DFT results

Formula  Symmetry  Method  Formation energy [eV per atom]
Pb₂PoS  P6₃/mmc  r2SCAN+rVV10  -0.41